Simulation summary

gas-phase dissociative electron attachment e⁻ + Nb(NtBu) → Nb + NtBu⁻ by B2GP-PLYP-D3(BJ)//ωB97X-D3(BJ) (remark: not checked against measurements) -> minimum energy thermochemically required for the reaction at 0 K 5.35 eV
gas-phase ion-pair formation e⁻ + GaMeBr → GaBr⁻ + CH3⁺ + e⁻ by B2GP-PLYP-D3(BJ)//ωB97X-D3(BJ) (remark: not checked against measurements) -> minimum energy thermochemically required for the reaction at 0 K 10.34 eV
gas-phase dissociative ionization e⁻ + VO(OMe)2 → V(OMe)2⁺ + O + 2 e⁻ by r2SCAN-D4//ωB97X-D3(BJ) (remark: not checked against measurements) -> minimum energy thermochemically required for the reaction at 0 K 13.58 eV
electron-impact fragmentation of MoH2F3 gas into a rearranged MoH2F2⁺ cation and the atomic anion F⁻ by ωB97M-V//ωB97X-D3(BJ) (remark: not checked against measurements) -> minimum energy thermochemically required for the reaction at 0 K 9.86 eV
Br-loss channel forming CrBr⁻ in DEA to gaseous CrBr2 by B2GP-PLYP-D3(BJ)//ωB97X-D3(BJ) (remark: not checked against measurements; a ground state's spin is unsure) -> minimum energy thermochemically required for the reaction at 0 K 1.96 eV
gas-phase EI fragmentation pathway Hf(OH)3 + e⁻ → [Hf(OH)2]⁺ + OH + 2e⁻ by r2SCAN-D4//ωB97X-D3(BJ) (remark: not checked against measurements) -> minimum energy thermochemically required for the reaction at 0 K 11.96 eV
gas-phase EI fragmentation pathway HfF2(OH)2 + e⁻ → [HfF2(OH)]⁺ + OH + 2e⁻ by B2GP-PLYP-D3(BJ)//ωB97X-D3(BJ) (remark: not checked against measurements) -> minimum energy thermochemically required for the reaction at 0 K 13.21 eV
electron ionization of gaseous SiCl2(SH) with neutral loss of SiCl2 to leave SH⁺ and 2 free electrons by PBE0-D3(BJ)//ωB97X-D3(BJ) (remark: not checked against measurements) -> minimum energy thermochemically required for the reaction at 0 K 12.55 eV
the gas-phase dissociative electron attachment e⁻ + CF3COF → CF3 + FCO⁻ (much stretched), parent molecule: trifluoroacetyl fluoride by ωB97M-V//ωB97X-D3(BJ) (remark: not checked against measurements) -> minimum energy thermochemically required for the reaction at 0 K 1.52 eV
gas-phase dissociative electron attachment e⁻ + WCl5(NEtMe) → WCl4(NEtMe)⁻ + Cl by PBE0-D3(BJ)//ωB97X-D3(BJ) (remark: not checked against measurements) -> minimum energy thermochemically required for the reaction at 0 K -0.48 eV
the gas-phase dissociative electron attachment e⁻ + SnCl3(NHtBu) → SnCl3⁻ + NHtBu by B2GP-PLYP-D3(BJ)//ωB97X-D3(BJ) (remark: not checked against measurements) -> minimum energy thermochemically required for the reaction at 0 K -1.21 eV
gas-phase dissociative electron attachment e⁻ + SbHMe → SbMe⁻ + H by B2GP-PLYP-D3(BJ)//ωB97X-D3(BJ) (remark: not checked against measurements) -> minimum energy thermochemically required for the reaction at 0 K 1.60 eV
Br-atom loss on electron ionization of gaseous SiFClBrI (products: SiFClI⁺ + Br + 2 e⁻) by B2GP-PLYP-D3(BJ)//ωB97X-D3(BJ) (remark: not checked against measurements) -> minimum energy thermochemically required for the reaction at 0 K 11.64 eV
electron-impact dissociative attachment of SbF2Cl gas forming SbFCl and F⁻ by B2GP-PLYP-D3(BJ)//ωB97X-D3(BJ) (remark: not checked against measurements) -> minimum energy thermochemically required for the reaction at 0 K 1.41 eV
electron-impact fragmentation of MnO2Cl gas into a rearranged MnOCl⁺ cation and the atomic anion O⁻ by PBE0-D3(BJ)//ωB97X-D3(BJ) (remark: not checked against measurements; a ground state's spin is unsure) -> minimum energy thermochemically required for the reaction at 0 K 11.88 eV
polar dissociation of an isolated SnH2I2 molecule to SnHI2⁺ and H⁻ by electron impact by r2SCAN-D4//ωB97X-D3(BJ) (remark: not checked against measurements) -> minimum energy thermochemically required for the reaction at 0 K 9.74 eV
H-atom loss on electron ionization of gaseous AlH2(OH2) (products: AlH(OH2)⁺ + H + 2 e⁻) by r2SCAN-D4//ωB97X-D3(BJ) (remark: not checked against measurements) -> minimum energy thermochemically required for the reaction at 0 K 9.13 eV
gas-phase dissociative ionization e⁻ + GaMe(SH) → Ga(SH) + CH3⁺ + 2 e⁻ by ωB97M-V//ωB97X-D3(BJ) (remark: not checked against measurements) -> minimum energy thermochemically required for the reaction at 0 K 10.85 eV
gas-phase dissociative ionization e⁻ + GaH(NMe2) → GaH + NMe2⁺ + 2 e⁻ by PBE0-D3(BJ)//ωB97X-D3(BJ) (remark: not checked against measurements; a ground state's spin is unsure; the ion is taken intact, though it has a lower isomer) -> minimum energy thermochemically required for the reaction at 0 K 10.31 eV
S-loss channel forming WO2⁻ in DEA to gaseous WO2S by r2SCAN-D4//ωB97X-D3(BJ) (remark: not checked against measurements) -> minimum energy thermochemically required for the reaction at 0 K 2.54 eV
gas-phase dissociative electron attachment e⁻ + MgH(iPr) → MgH + iPr⁻ by PBE0-D3(BJ)//ωB97X-D3(BJ) (remark: not checked against measurements) -> minimum energy thermochemically required for the reaction at 0 K 2.37 eV
gas-phase electron-impact dissociative ionization SnH2(PH3) + e⁻ → H⁺ + SnH(PH3) + 2e⁻ by B2GP-PLYP-D3(BJ)//ωB97X-D3(BJ) (remark: not checked against measurements) -> minimum energy thermochemically required for the reaction at 0 K 16.16 eV
electron ionization of gaseous GeF(OH)3 with neutral loss of GeF(OH)2 to leave OH⁺ and 2 free electrons by B2GP-PLYP-D3(BJ)//ωB97X-D3(BJ) (remark: not checked against measurements) -> minimum energy thermochemically required for the reaction at 0 K 17.38 eV
reaction La(NH2)3(g) + e⁻ → La(NH2)2⁺(g) + NH2⁻(g) + e⁻ by B2GP-PLYP-D3(BJ)//ωB97X-D3(BJ) (remark: not checked against measurements) -> minimum energy thermochemically required for the reaction at 0 K 8.22 eV